First-principles data

TiSi₂O₆ (space group C222), C222 ordering, 33% unlike pairs by MACE-MPA-0 (machine-learned potential) => energy relative to the C222 ordering with 67% unlike pairs 13.09 meV atom⁻¹